Task: estimate the r2SCAN+U result for LiCo(SO4)F (lithium cobalt fluorosulfate) (P-1, no. 2) (T = 600 K).
Answer: frequency ω at which the normalized cumulative κL reaches 50% 58 cm-1 and frequency ω at which the normalized cumulative κL reaches 90% 214 cm-1

Task: estimate the DFT-r2SCAN result for Ag2GeS3 (Cc, no. 9).
Answer: hull distance 7 meV per atom, cohesive energy 3.37 eV per atom and calculated density 4.79 g/cm3
In experiments on Ag2GeS3 (orthorhombic, Cmc21), the density is 4.828 g/cm³ (calculated from lattice parameters, X-ray).